First-principles data

When Tl2O2ClI (space group Pmm2) is calculated with rVV10, the lowest optical phonon at the zone centre (negative if imaginary) is 25.02 cm⁻¹.
We ran DFT-PBEsol on La$_2$GaZn$_2$Ge (space group P$\bar{6}$m2, no. 187) and found that its lowest optical phonon at the zone centre (negative if imaginary) is -48.71 cm⁻¹.
When MoBr6 (space group R-3) (at 8 GPa) is calculated with r2SCAN+rVV10, the lowest optical phonon at the zone centre (negative if imaginary) is 78.05 cm⁻¹.
When H$_4$NiO$_2$Br$_2$ (space group C2/m, no. 12) is calculated with DFT-r2SCAN, the lowest optical phonon at the zone centre (negative if imaginary) is -215.3 cm⁻¹.
We ran r2SCAN+D3(BJ) on ThSe$_2$Cl$_2$ (space group C2/m, no. 12) (+3% biaxial strain in the (001) plane, other dimensions held) and found that its lowest optical phonon at the zone centre (negative if imaginary) is 24.02 cm⁻¹.
When Na$_2$LaTlI$_6$ (space group R3, no. 146) (at 1 GPa) is calculated with DFT-r2SCAN, the lowest optical phonon at the zone centre (negative if imaginary) is 26.51 cm⁻¹, the mean electronic relative permittivity is 3.940, the long-wavelength refractive index (mean over directions) is 1.985 and the birefringence (extraordinary less ordinary index) is -0.005.
When ordered Cd$_{0.2}$Zn$_{0.8}$S$_{0.6}$Te$_{0.4}$ (space group R3m, no. 160) (+1.5% biaxial strain in the (11-20) plane) is calculated with DFT-HSE06, the lowest optical phonon at the zone centre (negative if imaginary) is 30.36 cm⁻¹.
We ran DFT-r2SCAN on LiAuSi2 (space group P-6m2) (remark: doubtful) and found that its lowest optical phonon at the zone centre (negative if imaginary) is 65.22 cm⁻¹.
When B$_2$NP (space group P$\bar{4}$m2, no. 115) (at 4 GPa) is calculated with DFT-r2SCAN, the lowest optical phonon at the zone centre (negative if imaginary) is 271.9 cm⁻¹, the mean lattice thermal conductivity at 300 K is 97.41 W/(m K), the lattice thermal conductivity across the c axis at 300 K is 106.2 W/(m K), the lattice thermal conductivity along the c axis at 300 K is 79.79 W/(m K) and the mean lattice thermal conductivity at 300 K with a single isotope of each element is 103.4 W/(m K).
We ran DFT-PBEsol on WRuAl2 (space group Amm2) and found that its lowest optical phonon at the zone centre (negative if imaginary) is -40.45 cm⁻¹.
When TaNi$_2$Cu (space group Pmmm, no. 47) (on the lattice of TaPt2Cu) is calculated with MACE-MPA-0 (machine-learned potential), the lowest optical phonon at the zone centre (negative if imaginary) is 69.90 cm⁻¹.
When CdSiAsP (space group I2$_1$2$_1$2$_1$, no. 24) (on the lattice of ZnSiAsP) is calculated with DFT-PBEsol, the lowest optical phonon at the zone centre (negative if imaginary) is 23.62 cm⁻¹.